Computed values

compound  symmetry  measured  method  remark  enthalpy of formation [eV atom⁻¹]
NbTe4  P4/mcc  -  AM05  -  -0.3
ZrNbTaAu2  Cmcm  -  PET-MAD-S 1.6 (machine-learned potential)  -  -0.3
Ti2Cu3NiAl2  Pn-3m  -  r²SCAN  -  -0.4
CrMoRu6Al4  Amm2  -  PBEsol  -  -0.5
MnFe3Au8Zn4  Pm-3m  -  MS2  doubtful: it includes the strain energy of another functional's geometry  -0.1
Sc2Pd2Ga  Immm  -  AM05  doubtful: it includes the strain energy of another functional's geometry  -0.8
Ir3Ni7  C2/m  -  r²SCAN  -  0.1
Pb3SeTe2  P4/nmm  -  PBEsol  -  -0.4
ordered Hf0.6Zr0.4S1.2Te0.8  Cm  -  HSE06+D3(BJ)  doubtful: it includes the strain energy of another functional's geometry  -1.5
Mo7W2Ir3Pt3Al9  P1  -  r²SCAN  -  -0.2
Mn2AlGaGe2  Imma  -  SOGGA  -  -0.2
SrCaHgP2  Cmc21  -  vdW-DF-C09  doubtful: it includes the strain energy of another functional's geometry  -1.0
Ti2W2AlC3  P6_3mc  -  PBEsol  -  -0.6
AgAu3In4O8  R-3m  -  SevenNet-l3i5+D3(BJ) (machine-learned potential)  -  -1.0
MoWFe6Si4  I4/mmm  -  SevenNet-l3i5 (machine-learned potential)  -  -0.3
CoPt  P4/nmm  CoPt (P4/mmm): formation enthalpy -26.8 kJ/mol (ordered)  HSE06  doubtful: it includes the strain energy of another functional's geometry  -0.2
Mg6Rh2Pd  P-3m1  -  PET-OMAD-S (machine-learned potential)  -  -0.4
Mg2Sc2Ag3  R-3m  -  SevenNet-0 (machine-learned potential)  -  -0.2
ordered Au2Sn0.5Si0.5Sb  Imma  -  PBEsol  -  0.0
Hf2SnS4Se2  Cm  -  WC  doubtful: it includes the strain energy of another functional's geometry  -1.1
CsAlSe2  C2/c  -  SOGGA  doubtful: it includes the strain energy of another functional's geometry  -1.1
Nb5SeO  Cmmm  -  optB88-vdW  doubtful: it includes the strain energy of another functional's geometry  -0.7
Cu12Al3Ag  C2/m  -  PBEsol  doubtful: it relaxed to a cell whose proportions differ from the given one's by over 8%  -0.1
Ca3Ga2P4  C2/c  -  r2SCAN+D3(BJ)  doubtful: it includes the strain energy of another functional's geometry  -1.1
AgAuB2O4  C2  -  r2SCAN+D3(BJ)  -  -1.5
Hf2Fe2Ir4CoNi3Ga4  Fmm2  -  MACE-MPA-0 (machine-learned potential)  -  -0.5
ordered In2.5Ga0.5N2Sb  Cm  -  LDA  doubtful: it includes the strain energy of another functional's geometry  0.0
Ni3AgSn2Sb  Cm  -  LDA  doubtful: it includes the strain energy of another functional's geometry  0.0
RuCu  P-6m2  -  BLYP  doubtful: it includes the strain energy of another functional's geometry  0.3
alpha-quartz GeO2  -  formation enthalpy -551 kJ/mol (hexagonal, 298 K)  HSE06  -  -1.7
CsCuZnSe2  Cmme  -  r²SCAN  -  -0.9
Ca2La2Pd2CuAg  Cm  -  MS0  doubtful: it includes the strain energy of another functional's geometry  -0.5